First-principles data

## Sr6NiRu2O12 [C2/m]
r2SCAN+U results
mean on site force constant (Sr): 110 N/m
mean on site force constant (Ni): 218 N/m
mean on site force constant (Ru): 599 N/m
mean on site force constant (O): 171 N/m

## Ca3B2N4 [Pnnm]
r²SCAN results
mean on site force constant (Ca): 117 N/m
mean on site force constant (B): 592 N/m
mean on site force constant (N): 362 N/m

## AgMg2GaTe4 [I-42m]
r2SCAN+rVV10 results
mean on site force constant (Ag): 46 N/m
mean on site force constant (Mg): 83 N/m
mean on site force constant (Ga): 127 N/m
mean on site force constant (Te): 107 N/m

## Ba5In4Te4S7 [Imm2]
r2SCAN+rVV10 results
mean on site force constant (Ba): 64 N/m
mean on site force constant (In): 147 N/m
mean on site force constant (Te): 86 N/m
mean on site force constant (S): 96 N/m

## RbHoSe2 [R-3m]
r2SCAN+rVV10 results
mean on site force constant (Rb): 38 N/m
mean on site force constant (Ho): 119 N/m
mean on site force constant (Se): 90 N/m

## K2Co(SeO4)2·2H2O [P-1]
r2SCAN+U results
mean on site force constant (K): 41 N/m
mean on site force constant (Co): 177 N/m
mean on site force constant (H): 268 N/m
mean on site force constant (Se): 942 N/m
mean on site force constant (O): 318 N/m

## Na2GeO3 [Cmc2_1]
r²SCAN results
mean on site force constant (Na): 63 N/m
mean on site force constant (Ge): 590 N/m
mean on site force constant (O): 240 N/m

## γ-Y2Si2O7
r²SCAN results
mean on site force constant (Y): 246 N/m
mean on site force constant (Si): 726 N/m
mean on site force constant (O): 300 N/m

## α-Sr3(PO4)2
r²SCAN results
mean on site force constant (Sr): 108 N/m
mean on site force constant (P): 1014 N/m
mean on site force constant (O): 317 N/m

## BaLaZnNbO6 [P1]
r²SCAN results
mean on site force constant (Ba): 139 N/m
mean on site force constant (La): 145 N/m
mean on site force constant (Zn): 118 N/m
mean on site force constant (Nb): 457 N/m
mean on site force constant (O): 163 N/m

## SmPS4 [I41/acd]
r²SCAN results
mean on site force constant (Sm): 109 N/m
mean on site force constant (P): 394 N/m
mean on site force constant (S): 153 N/m

## TlFeBr3 [Pnma]
r2SCAN+U+rVV10 results
mean on site force constant (Tl): 25 N/m
mean on site force constant (Fe): 77 N/m
mean on site force constant (Br): 57 N/m

## CaAg2F6 [P-1]
r2SCAN+rVV10 results
mean on site force constant (Ag): 197 N/m
mean on site force constant (Ca): 126 N/m
mean on site force constant (F): 92 N/m

## CrPS4 [P-1]
r2SCAN+rVV10 results
mean on site force constant (Cr): 183 N/m
mean on site force constant (P): 377 N/m
mean on site force constant (S): 165 N/m

## WMo3Se2S6 [P-6m2]
r2SCAN+rVV10 results
mean on site force constant (W): 429 N/m
mean on site force constant (Mo): 401 N/m
mean on site force constant (Se): 204 N/m
mean on site force constant (S): 210 N/m

## Ba3AlHO4 [Pnma]
r²SCAN results
mean on site force constant (Ba): 99 N/m
mean on site force constant (Al): 469 N/m
mean on site force constant (O): 163 N/m
mean on site force constant (H): 29 N/m

## K2S2O5 [P2_1/m]
r²SCAN results
mean on site force constant (K): 38 N/m
mean on site force constant (S): 854 N/m
mean on site force constant (O): 315 N/m

## HgCd2Se2S [Cmc2_1]
r2SCAN+rVV10 results
mean on site force constant (Hg): 68 N/m
mean on site force constant (Cd): 90 N/m
mean on site force constant (Se): 116 N/m
mean on site force constant (S): 120 N/m

## LiBiF4 [I4_1/a]
r²SCAN results
mean on site force constant (Li): 67 N/m
mean on site force constant (Bi): 208 N/m
mean on site force constant (F): 78 N/m

## Gd6BiO12 [R-3]
r²SCAN results
mean on site force constant (Gd): 189 N/m
mean on site force constant (Bi): 442 N/m
mean on site force constant (O): 143 N/m

## Ca2InVO6 [P21/c]
r²SCAN results
mean on site force constant (Ca): 122 N/m
mean on site force constant (In): 281 N/m
mean on site force constant (V): 334 N/m
mean on site force constant (O): 179 N/m

## ScGaO3 [R-3]
r²SCAN results
mean on site force constant (Sc): 273 N/m
mean on site force constant (Ga): 254 N/m
mean on site force constant (O): 208 N/m

## chalcopyrite AgAlS2
r²SCAN results
mean on site force constant (Ag): 44 N/m
mean on site force constant (Al): 203 N/m
mean on site force constant (S): 156 N/m

## Ir4Si5 [P2_1/m]
r²SCAN results
mean on site force constant (Ir): 260 N/m
mean on site force constant (Si): 210 N/m